| formula | space group | theory | remark | mean electron mass [electron masses] |
|---|---|---|---|---|
| cubic HfZn6O8 | Fm-3m | r2SCAN+D3(BJ) | - | 0.24 |
| rhombohedral ordered Cs2S0.5Se0.5 | R-3m | EV93 | - | 0.37 |
| rhombohedral GaBP2 | R3m | DFT (LDA) | doubtful: the gap is so narrow that the bands may be inverted | 0.31 |
| trigonal tribarium diantimonide (Ba3Sb2) | P-3m1 | v2-sregTM | - | 0.39 |